Computed values

Crystal, Symmetry, Functional, Remark, Result
VHg3S2F6, C2/m, r2SCAN+rVV10, the magnetic order is undecided, magnetic moment 0.1 μB/atom
Sn2Ni2La, I4/mmm, r²SCAN, -, formation energy -0.5 eV/atom